Calculations on Cu(hfac) adsorbed on Cu(111) (hfac: hexafluoroacetylacetonate) with rev-vdW-DF2 (remark: this method missed its lab check) yield an E_form (ref. Cu(s), H2O(g), CH4(g), HF(g), H2(g)) of 9.56 eV.